Computed values

## o-phase Hf₀.₅Zr₀.₅O₂ with W(001) top and bottom electrodes and 6.0 added O per nm², O atom (bonded to 2 Zr at 2.13 to 2.23 Å and 2 Hf at 2.16 to 2.23 Å; 2.8 Å from the defect's centre; 4.1 Å into the orthorhombic Hf0.5Zr0.5O2 from the electrode's outer plane that the polarization points towards) at interstitial F (2.5 Å into the orthorhombic Hf0.5Zr0.5O2 from the electrode's outer plane that the polarization points towards) in a stack
r²SCAN ΔSCF results
remark: atoms' shifts narrowly missed their lab check; one small model of the interface; the stack has a lower, rebuilt form; includes a wider rearrangement of the stack; the shift's zero is unsure by a few tenths of an eV
O 1s core-level shift vs. the average line 3–5.5 Å from the metal in pristine orthorhombic Hf₀.₅Zr₀.₅O₂: 0.24 eV

## bare (110) facet of InAs, etch step (*As)(*AsCl)(*Cl)2InCl → the surface without it + InCl3(g) (InCl3 leaving; once the site has reacted with 3 Cl2), 1.57 nm² supercell
HSE06-D3(BJ)//r²SCAN+rVV10 results
remark: not checked against measurements; the products lie above the transition state; the saddle covers only part of the step
E_a: 0.69 eV
overall barrier including desorption (largest rise from any state to a later one): 1.85 eV

## wurtzite ZnO(101̄0) with a hydroxylated surface: terminal OH 3.0 nm⁻², bridging OH 3.0 nm⁻², H₂O 3.0 nm⁻², reaction O-H* + SiH(NMe2)3 → O-SiH(NMe2)2* + HNMe2 (first ligand exchange), 1.34 nm² supercell
r²SCAN+rVV10 results
remark: this method missed its lab check on barriers; a higher saddle may lie on the way; a lower path may exist
barrier height referenced to the adsorbed state: 0.46 eV
E_TS − E(separated reactants): -0.40 eV

## tetragonal SrTiO3 (space group I4/mcm), Os on Ti's site, charge +3, spin 1/2, about C1 symmetry, nucleus: O with 1 Os at 1.82 Å, 1 Ti at 2.21 Å and 2 Sr at 2.75 to 2.80 Å, 1.82 Å from the atom with the most spin
HSE results
remark: some of the distortion may be the host's own
smallest-magnitude principal value of the ¹⁷O hyperfine tensor: -2.36 MHz
oxygen-17 hyperfine interaction tensor eigenvalue with the middle absolute value: 4.08 MHz
oxygen-17 hyperfine interaction tensor eigenvalue farthest from zero: 4.59 MHz
core contribution to the ¹⁷O Fermi contact term: -4.03 MHz

## amorphous InGaZnO_x (In/Ga/Zn molar ratio 1/3/2), O atom (bonded to 2 Ga and 1 Zn; 2.93 Å from the defect) at an O vacancy holding one H (charge -1; as H on metal; the missing O was bonded to 2 Ga and 1 Zn; nearest metals Ga at 1.5 Å, Ga at 1.6 Å, Zn at 2.0 Å, Ga at 3.5 Å and Zn at 3.5 Å)
HSE06 on r²SCAN geometries results
remark: such values missed their lab check; a learned potential made the glass; metals trap two of the electrons, and in HSE06 such forms are almost never as stable as charge +1
nuclear quadrupole coupling constant C_Q of ¹⁷O: 5.28 MHz

## hexagonal gallium(III) nitride, arsenic–manganese defect pair (As_N–Mn_Ga), charge 0, spin 2, about C3v symmetry, nucleus: N with 3 Ga at 1.92 to 1.93 Å and 1 Mn at 1.99 Å, 1.99 Å from the atom with the most spin, mean of 3 alike
HSE results
smallest-magnitude principal value of the ¹⁴N hyperfine tensor: 0.37 MHz
¹⁴N principal hyperfine coupling constant (middle by magnitude): -0.54 MHz
A(¹⁴N) principal value (largest in magnitude): 0.79 MHz
core-polarization correction to the ¹⁴N Fermi-contact hyperfine coupling: -0.17 MHz

## rhombohedral perovskite LAO, chlorine at an interstitial site
DD-RSH-CAM results
remark: a lower state may be missing; r2SCAN misplaces the host's 4f levels; the carriers may be the host's own; a charge may not be stable; the host's gap may be too wide; the guest may have taken a host atom's site; this method missed its lab check
trap level E_t − E_v (2+/1+): 1.21 eV
trap depth E_c − E_t (2+/1+): 5.21 eV

## indium gallium zinc oxide (space group R3m), cobalt-for-zinc substitution, ordered structure, neutral defect, 3 unpaired electrons, defect concentration 1 × 10²⁰ cm⁻³, directionally averaged
PBEsol (partly with r²SCAN force constants) + T-matrix and Boltzmann transport results
remark: the same calculation in r2SCAN missed its lab check; leaves out scattering by the defect's spin or reorientation; the real, disordered material conducts heat much less well; sensitive to a small gap between the defect's levels
lattice thermal conductivity (LTC) at T = 200 K: 39.1 W/m-K
lattice thermal conductivity (LTC) at T = 400 K: 15.7 W/m-K
lattice thermal conductivity (LTC) at T = 600 K: 9.88 W/m-K

## NH₂/NH-terminated β-Si₃N₄(0001) (6.0 NH₂ nm⁻², 6.0 NH nm⁻²), band of the skeletal bend at CH bonded to two C (the 3rd highest in wavenumber of 3 such; one mode per cell) at the reacting site after the step N-H* + SiPh(OMe)3 → N-SiPh(OMe)2* + MeOH, 1.5 nm² surface cell
GGA-PBEsol results
remark: not checked against measurements; the product may have lower forms; less sure, as it couples to atoms that were held
per-cell infrared absorption intensity for light polarized normal to the surface: 0.0 km/mol

## Mn substituting for Al at the coincidence interface of Al3Sc(111) with N-terminated wurtzite AlN(000-1), one solute atom per 1.16 nm², matched at 4:13 surface cells, rotated by 13.9°, AlN strained by 3.2% and 3.2%
GGA-PBEsol results
remark: the same calculation in r2SCAN missed its lab check; an idealized interface, with no sites tried inside the AlN; the conductor would break within itself first; the fracture surfaces are metastable
solute-induced change in the work of separation per solute atom in the Rice-Wang model, solute on the Al₃Sc side after fracture (negative = embrittling): 0.42 eV

## nickel monosilicide (space group Pnma), vanadium-for-nickel substitution
PBEsol on r²SCAN geometries results
remark: not checked against measurements
dissolution energy of V with elemental bulk V and Ni as reference states: 1.36 eV

## gaseous NiF3, name: nickel trifluoride
G0W0@ωB97X-D3(BJ)//ωB97X-D3(BJ) results
remark: not checked against measurements
IE of occupied level 7, numbered from the top with degenerate levels merged: 15.9 eV
IE of occupied level 8, numbered from the top with degenerate levels merged: 16.3 eV
IE of occupied level 9, numbered from the top with degenerate levels merged: 16.4 eV
IE of occupied level 10, numbered from the top with degenerate levels merged: 16.6 eV
IE of occupied level 11, numbered from the top with degenerate levels merged: 17.2 eV
IE of occupied level 12, numbered from the top with degenerate levels merged: 18.6 eV

## 2H-MoSe2 (P63/mmc) with Cl on 2.08% of the Se sites (6.7×10²⁰ cm⁻³), bulk layered crystal, periodic array of neutral dopants, at the undoped r2SCAN+rVV10 lattice, site symmetry 3m, no spin-orbit coupling
TASK on r²SCAN+rVV10 geometries results
remark: not checked against measurements; another form is close in energy, and other methods may prefer it; its carriers are neither clearly free nor bound
VBM shift upon doping, with host-core alignment: -0.020 eV
retained spectral weight at the valence band maximum (VBM): 99 %
Cl contribution to the valence band maximum: 0.2 %
valence band edge spin splitting (minority minus majority): 0.037 eV

## CH₂CHCH₂ adsorbed on the Si-terminated (111) face of NiSi₂ after preadsorption of 5.2 CH₃ species per nm², supercell area of 1.15 nm²
r²SCAN+rVV10//rev-vdW-DF2 results
remark: the same calculation in rev-vdW-DF2 missed its lab check on clean surfaces
E_f (vs. CH₄(g), H₂(g)): 2.90 eV
E_ads − E_ads(clean surface), positive if weaker: 0.48 eV

## V_Al near the interfaces of SiO₂ on polar-terminated Al₀.₂₅Ga₀.₇₅N, Al₀.₂₅Ga₀.₇₅N side of interface 1 (metal face (0001), against SiO₂), 5.9 Å deep, coordinated by 4 N
HISS results
remark: one site in one model; not converged with the cell's size; an unsure charge correction; a broken-symmetry spin state; the same calculation in HSE06 missed its lab check
disproportionation energy U_eff for 2 D^q → D^(q+1) + D^(q−1), q = -1: 0.61 eV

## palladium (space group Fm3̄m), Sc_Pd at the 1/2⟨110⟩ edge dislocation, b = 1/2⟨110⟩, ξ ∥ ⟨112⟩, (111) glide plane, defect repeated periodically every 9.5 Å along the line
GGA-PBEsol results
nearest-neighbor distance of Sc at the dislocation core: 2.65 angstrom
Löwdin atomic charge of Sc at the dislocation core: 0.44 e
lowest-energy site to core center distance: 1.4 angstrom
percentage excess in Voronoi volume at its preferred site in the pristine core: 5.4 %